| compound | space group | functional | result |
|---|---|---|---|
| monoclinic Tb2NdNa3S6 | C2/m | r2SCAN | cell volume per atom 23 Å3/atom |
| trigonal IrCaCsCl6 | P312 | r2SCAN+rVV10 | calculated lowest direct bandgap including spin-orbit interaction 2.40 eV |
| cubic Sn12Pt4Ca | Im-3 | r2SCAN | compression modulus 84 GPa |
| tetragonal GeS | I4/m | r2SCAN+rVV10 | m_e* 0.61 m_0 |
| monoclinic USc2Rb2Se6 | C2/m | r2SCAN+rVV10 | m_e*[100] 6.7 m_0; electron effective mass along b 17 m_0 |
| orthorhombic Mo4VTi3 | Immm | r2SCAN | hyperbolic bandwidth 0.00 eV; average interband contribution to Im(ε) in the 800–2500 nm range 43 |
| NbCuGeSi | P4/nmm | r2SCAN | volume-normalised absorption cross-section of a small spherical particle in water over 400–700 nm 8.6 μm²/μm³; volume-normalised absorption cross-section of a small spherical particle in water over 700–1350 nm 2.6 μm²/μm³ |
| monoclinic Ni4VP16 | C2/c | r2SCAN | vanadium 3d occupation number per atom 4.2; normalized first moment of the occupied V 3d projected density of states about E_F -2.44 eV; nickel 3d occupation number per atom 8.7; normalized first moment of the occupied Ni 3d projected density of states about E_F -3.47 eV; phosphorus 3p occupation number per atom 3.4; normalized first moment of the occupied P 3p projected density of states about E_F -5.11 eV |